Simulation summary

| compound | space group | system | method | remark | result |
|---|---|---|---|---|---|
| amorphous In2O3 | - | O atom (bonded to 3 In; to 4 In without the defect; 2.65 Å from the defect) at an O vacancy holding two H (charge +2; as one H on metal and a hydroxyl; the missing O was bonded to 4 In; nearest metals In at 2.1 Å, In at 2.5 Å, In at 2.8 Å, In at 2.9 Å and In at 3.5 Å) | DFT-r2SCAN | such values missed their lab check; a learned potential made the glass | ¹⁷O quadrupole coupling constant (C_Q) 4.86 MHz; quadrupolar asymmetry 0.51 |
| non-crystalline In–Ga–Zn oxide with [In]:[Ga]:[Zn] = 4:2:3 | - | O atom (bonded to 2 In, 1 Ga and 1 Zn; 3.75 Å from the defect) at interstitial H (charge -1; as H on metal; nearest metals In at 1.8 Å, Zn at 1.8 Å, Ga at 2.8 Å, In at 2.9 Å and Zn at 3.0 Å) | DFT-r2SCAN | not checked against measurements; a learned potential made the glass; usually not the lowest form at this charge; without the cell's charged background, about 0.2 eV higher per unit of positive charge; with the core hole its sign may differ | ΔEB(O 1s, initial state) with respect to the pristine-film O average -0.24 eV; O 1s BE shift (initial state only, same atom, defective minus pristine) -0.30 eV |
| free pair of neutral oxygen and krypton atoms | - | lowest-energy electronic solution found, classical scattering integral over the repulsive part of the pair potential, energy as ECM | scalar-relativistic r2SCAN | not checked against measurements | momentum-transfer cross section at 100 eV 2.59 Å²; momentum-transfer cross section at 300 eV 1.57 Å²; momentum-transfer cross section at 1000 eV 0.741 Å²; momentum-transfer cross section at 3000 eV 0.329 Å² |
| bare (100) face of TiN | - | reaction [C2H5O]* + RuCp2 → C5H5* + [C2H5O]Ru(C5H5) (RuCp2 = bis(cyclopentadienyl)ruthenium) at a full inhibitor layer of ethanol (bound by EtOH → C2H5O* + ½ H2; 6.7 per nm²), less one molecule per cell,, supercell area of 1.78 nm² | optB88-vdW//r2SCAN+rVV10 | not checked against measurements; a lower path may exist; from a constrained structure, not a true saddle | TS energy relative to separated reactants 3.86 eV |
| α-quartz SiO2 | - | K interstitial defect | DD-RSH-CAM | a lower state may be missing; this method missed its lab check on levels | full width at half maximum of the emission band at 300 K for hole capture at charge 0 1.22 eV |
| formation of the SbCl2⁺/NCO⁻ ion pair in electron collisions with free SbCl2(NCO) molecules | - | - | B2GP-PLYP-D3(BJ)//ωB97X-D3(BJ) | not checked against measurements | thermodynamic threshold energy at 0 K 8.15 eV |
| clean (110) surface of Nb | - | reaction MoCl5 → MoCl4* + Cl* (dissociative adsorption), surface supercell of 1.23 nm² | rev-vdW-DF2//r2SCAN+rVV10 | not checked against measurements; other bonds change too | energy of the product relative to the separated reactants -9.31 eV |
| the reaction W(C2H5)* → W* + C2H5* on W(110) | - | - | harmonic transition-state theory on r2SCAN+rVV10//rev-vdW-DF2 | the same calculation in rev-vdW-DF2 missed its lab check on barriers | log10 k_fwd (s⁻¹) at 200 °C 8.6; log10 k_fwd (s⁻¹) at 300 °C 9.3; log10 k_fwd (s⁻¹) at 400 °C 9.9; log10 of the reverse reaction rate per site in s⁻¹ at unit coverages and 300 °C 6.4 |
| AlN(0001) with θ(NH2) = 0.75 and θ(NH3) = 0.25 per top-layer Al atom | - | reaction N-H* + HfCp2Me2 → N-Hf(C5H5)Me2* + CpH (HfCp2Me2 = bis(cyclopentadienyl)dimethylhafnium), supercell area of 1.00 nm² | HSE06-D3(BJ)//r2SCAN+rVV10 | r2SCAN+rVV10 missed its lab check on barriers; crowded by its periodic images; the polar slab has an unscreened field | activation energy Ea referenced to the adsorbed state 2.50 eV; TS energy relative to separated reactants 1.76 eV |
| Si vacancy near the interface of SiO2 on 4H-SiC(11-20) | - | 4H-SiC side of interface 2, depth 5.3 Å, site with 4 C neighbors | DFT-HSE06 | one site in one model; this method missed its lab check | isotropic part of the C-13 hyperfine tensor on the atom with the most spin, charge state -3 131.3 MHz |
| Ni2B | I4/mcm | - | DFT-PBEsol | not checked against measurements | electron-phonon coupling strength λ 0.198; a-axis transport EPC constant 0.199; transport EPC constant λtr (c axis) 0.190; logarithmic mean phonon energy, ω_log 28.2 meV |
| reaction MnO(OH)2(g) + e⁻ → Mn(OH)2⁺(g) + O⁻(g) + e⁻ | - | - | PBE0-D3(BJ)//ωB97X-D3(BJ) | not checked against measurements | thermodynamic threshold energy at 0 K 10.78 eV |
| amorphous InGa3Zn2O8 with an amorphous Al2O3 overlayer | - | Zn atom (bonded to 3 O at 1.87 to 1.98 Å; 3.3 Å into the amorphous InGa3Zn2O8 from the interface) in a stack | r2SCAN ΔSCF on HSE06 geometries | atoms' shifts narrowly missed their lab check; one small model of the interface | Zn 2p chemical shift from the average binding energy in the bulk-like region of the amorphous InGa3Zn2O8 0.03 eV |
| decomposition of surface-bound CH2CHCH2 to surface-bound CH2CCH2 and hydrogen adatom on Ir(111) | - | - | optB88-vdW//rev-vdW-DF2 | the same calculation in rev-vdW-DF2 missed its lab check | activation energy (Ea) relative to the adsorbed reactant state 0.51 eV |
| bare ruthenium(0001) | - | reaction Ru(chd)(CO)3 → C9H7O3Ru* + H* (by C-H scission; Ru(chd)(CO)3 = tricarbonyl(1,3-cyclohexadiene)ruthenium) at a full inhibitor layer of bis(dimethylamino)dimethylsilane (bound by SiMe2(NMe2)2 → SiC6H17N2* + ½ H2; 1.9 per nm²), 1.57 nm² supercell, gas pressure 10 Pa | transition-state theory on optB88-vdW//r2SCAN+rVV10 | not checked against measurements; an unconfirmed saddle; no path to this product was searched; the inhibitors move aside, over an unknown barrier; with estimated vibrations | log10 of the net turnover frequency in s⁻¹ at 150 °C, neglecting competing reactions -9.5; log10 of the net turnover frequency in s⁻¹ at 250 °C, neglecting competing reactions -8.5; log10 of the net turnover frequency in s⁻¹ at 350 °C, neglecting competing reactions -7.7 |
| aqueous etch step in which HF and H3O⁺ together break the Si-O bond of the Sn-silicate cluster Si(OH)3-OSn(OH)3 | - | 3 extra explicit H2O, [preassociated etchant] = 1 M, associative mechanism | PBE0-D3(BJ)/SMD//B3LYP-D4 | this method missed its lab check; the metal has fewer neighbors than in many solids, so may react far more easily than its film; the metal may hold too few waters; forms with a further bridge, which can be much lower, were left out | maximum Gibbs energy rise from the reactants or any minimum to a later transition state at 25 °C 49.3 kJ mol⁻¹; log10 of the reaction rate per bond in 1/s from the Eyring equation at 25 °C with the preassociated etchant complex at 1 M 4.1 |